First-principles data

| formula | symmetry | system | method | remark | result |
|---|---|---|---|---|---|
| MnCu | R-3m, #166 | - | DFT (r2SCAN) | doubtful: it includes the strain energy of another functional's geometry | formation energy from the elements 0.5 eV per atom |
| HfSnO4 | Cmmm, #65 | -2.25% biaxial strain in the (001) plane | PET-OMat-S (machine-learned potential) | - | average volume per atom 12 A^3/atom |